We ran RPBE//r2SCAN+rVV10 on the reaction C2H3O2* → CH3* + CO2 at a full inhibitor layer of acetic acid (bound by AcOH → C2H3O2* + ½ H2; 6.8 per nm²) on bare Co(0001) surface (1.47 nm² cell) (remark: r2SCAN+rVV10 missed its lab check on layers' densities and losses; other bonds change too) and found that its activation barrier is 2.81 eV, its reaction energy (to the adsorbed products) is 2.15 eV, its reaction energy (to the separated products) is 0.51 eV and its desorption energy of the gaseous product is -1.64 eV.

When SbMe3 adsorbed on hydroxylated α-Al2O3(0001), with 15.3 bridging OH per nm² (coverage 0.73 per nm², intact) is calculated with HSE06-D3//r2SCAN+rVV10 (remark: not checked against measurements), the adsorption energy (negative if bound) is -0.73 eV.

We ran transition-state theory on r2SCAN+rVV10 on (benzene)(1,3-cyclohexadiene)ruthenium adsorbed on amorphous TiO2 with 4.1×10¹⁴ OH/cm² (1.46 nm² cell) (remark: not checked against measurements; one patch of a glass that a learned potential made) and found that its Arrhenius activation energy of molecular desorption (250 °C) is 0.99 eV, its log10 of the prefactor of molecular desorption in s⁻¹ (250 °C) is 17.8, its log10 of the rate constant of molecular desorption in s⁻¹ (150 °C) is 6.0, its log10 of the rate constant of molecular desorption in s⁻¹ (250 °C) is 8.3, its log10 of the rate constant of molecular desorption in s⁻¹ (350 °C) is 9.8 and its log10 of the rate constant of molecular desorption in s⁻¹ (450 °C) is 10.9.

We ran r2SCAN+rVV10 on an extra In atom at an interstitial site inside free-standing monolayer InSe (remark: such values missed their lab check) and found that its transition level above valence band (+2/+1) is -0.78 eV, its transition level below conduction band (+2/+1) is 2.85 eV and its transition level relative to the vacuum level (+2/+1) is -7.04 eV.

When h-BN (monolayer, free-standing), defect: H_N is calculated with rev-vdW-DF2 (remark: depends on the cell's size; not checked against measurements), the formation energy when neutral (from H2 gas and N2 gas) is 5.98 eV.

When a Si dangling bond (backed by three Si, a centre of the Pb family) near the interface of SiO2 on Si(110) (0.9 Å into the Si from interface 2) is calculated with r²SCAN (remark: one site in one model; shallow levels aren't counted), the stable charge across the gap of Si is 0.00 e.

When the reaction NiCp(NO)* → Ni(NO)* + (Cp)* on Ni-terminated δ-Ni2Si(100) (axes b < a < c) is calculated with rev-vdW-DF2, the Ni-C distance in the transition state (breaking bond) is 4.03 Å, the magnitude of the transition state's imaginary frequency (rigid slab) is 5 cm-1, the net Bader charge on the adsorbate in the transition state is -0.56 e and the zero-point correction to the forward barrier is -0.01 eV.

When the reaction Ga* + F* + Zn(C2H5)2(g) → Ga(C2H5)* + ZnF(C2H5)(g) at a top Ga atom (originally bonded to 3 F and 2 O) on β-Ga2O3(010) slab with a fluorinated surface holding 11.6 F per nm² (1.37 nm² cell) is calculated with RPBE//r2SCAN+rVV10 (remark: not checked against measurements; the surface is metastable, as it has a lower form), the reaction energy of the ligand's uptake is -0.60 eV.

When Cl substituting for Cu at the metastable form of the coincidence interface of Al-terminated θ-CuAl2(001) with N-terminated WC-type TaN(0001) (one solute atom per 1.08 nm², matched at 3:15 surface cells, rotated by 15°, TaN strained by 0.1% and -3.7%) is calculated with r²SCAN (remark: not checked against measurements; an idealized interface, with no sites tried inside the TaN; the clean interface may be only metastable; a lower structure may exist; the fracture surfaces are metastable; a lower, rearranged form isn't counted; the conductor would break within itself first), the free-surface segregation energy from a substitutional site in bulk CuAl2 (negative if bound) (solute on the CuAl2 fracture surface) is -3.99 eV.

When the reaction Mo(cht)(CO)2* + H2 → Mo(cht)(CO)2(H2) (which leaves the surface) on amorphous Si3N4 (4.3 NH2/nm², 4.3 NH/nm²) after the reaction Mo(cht)(CO)3 → Mo(cht)(CO)2* + CO (1.16 nm² cell) is calculated with rev-vdW-DF2//r2SCAN+rVV10 (remark: not checked against measurements; its edge-sharing tetrahedra may be unusually reactive; one patch of a glass that a learned potential made; the slab has a lower form), the reaction energy (from the separated reactants to the adsorbed products) is 0.52 eV, the reaction energy (from the separated reactants to the separated products) is 1.08 eV and the desorption energy of the gaseous product is 0.56 eV.

When polar orthorhombic (Pca21) HfO2 with Al on 6.25% of the cation sites and compensating vacancies on 1.56% of the O sites, with the dopants filling adjacent cation planes in turn, normal to the polar phase's b axis (stress-free, Hf30Al2O63 cell) is calculated with r2SCAN+rVV10, the mean Born effective charge of Al is 3.28 e, the mean Born effective charge of Hf is 5.15 e and the mean Born effective charge of O is -2.56 e.

We ran r2SCAN+rVV10 on the reaction Si-O + H2O → Si-OH + H-O of one molecule with one Si-O bond in BSG (Si30B8O72, B:Si = 4:15) (at one 1.62 Å bond picked as typical, with the attacked Si bonded to 4 O, and the leaving O to 2 Si at an angle of 136° to the bond) (remark: the glass is a bond-switching model; the highest of 2 saddles; rough, as the saddle's unstable mode wasn't resolved) and found that its zero-point correction to the transition-state energy (relative to the free gas and the empty glass) is 0.08 eV.

We ran r2SCAN + T-matrix and Boltzmann transport on a phosphorus substitutional on germanium in zinc-blende GeSi [F-43m] (ordered model, charge +1, no free-carrier scattering, 1e20 defects/cm³) (remark: this method missed its lab check on dopants that give free carriers; the real, disordered material conducts heat much less well) and found that its reduction of the lattice thermal conductivity at 300 K is 29 % and its added thermal resistivity at 300 K is 3.2 m K/kW.

When oxygen vacancy in amorphous Ga–Zn–O (Ga:Zn = 1:2) (156-atom sample no. 4) is calculated with HSE06 + transition-state theory with r2SCAN prefactors (remark: a learned potential made the glass; not checked against measurements), the log10 of the defect's diffusivity in cm²/s (charge +2, at 100 °C) is -26.1, the log10 of the defect's diffusivity in cm²/s (charge +2, at 200 °C) is -20.5, the log10 of the defect's diffusivity in cm²/s (charge +2, at 300 °C) is -16.8 and the log10 of the defect's diffusivity in cm²/s (charge +2, at 400 °C) is -14.3.

We ran HSE06 at r2SCAN's lattice on Ca on Hf's site next to N on O's site in monoclinic HfO2 [P21/c] (charge +2, at a 3-fold site of O, C1 symmetry, local vibrational mode: the highest of 2) (remark: its lab check passed, but had no case like this) and found that its harmonic wavenumber is 1152 cm-1.

We ran ωB97M-V//ωB97X-D3(BJ) on gaseous BEt2Cl (name: chlorodiethylborane) (remark: the ion is at best metastable) and found that its B 2p share of the extra electron's orbital in the relaxed anion is 60 %, its B 2s share of the extra electron's orbital in the relaxed anion is 7 %, its Cl 3p share of the extra electron's orbital in the relaxed anion is 7 %, its H 1s share of the extra electron's orbital in the relaxed anion is 7 %, its C 2p share of the extra electron's orbital in the relaxed anion is 4 % and its share of the extra electron's orbital in the relaxed anion that lies outside the free atoms' occupied shells is 12 %.